Calculated properties

According to r2SCAN+rVV10, WPbO4I (C2/m, monoclinic) has a nearest neighbours (W–O) of 1.77 Å, a nearest neighbours (Pb–O) of 2.31 Å and a nearest neighbours (I–I) of 2.68 Å.

According to r2SCAN+rVV10 shifted to the HSE06 gap, C22H15Cl2O6P (P1, triclinic) has an onset of direct absorption at 1 per μm of 4.63 eV, a calculated onset above band gap of 0.02 eV, an onset of direct absorption at 10 per μm of 4.72 eV, a direct absorption at 589 nm of 0.00 per μm and an efficiency of an ideal solar cell 0.5 μm thick by direct absorption of 0.0 %.

According to DFT-r2SCAN, MnSr4N4 (Pnma, orthorhombic) has an electron density of states mass of 8.7 m_e, an effective density of conduction states at 300 K of 6.4e+20 per cm³, a distance to the next conduction band of its spin of 0.00 eV, a hole mass of 25 m_e, a hole density of states mass of 14 m_e and an effective density of valence states at 300 K of 1.3e+21 per cm³.

At the r2SCAN+rVV10 level, C5H4AgN5O4 (P2_1/c, monoclinic) shows an electrons per atom (filled shells, N 2p) of 3.0, a band centre from the valence band top (filled shells, N 2p) of -5.83 eV, an electrons per atom (filled shells, H 1s) of 0.6 and a band centre from the valence band top (filled shells, H 1s) of -7.27 eV.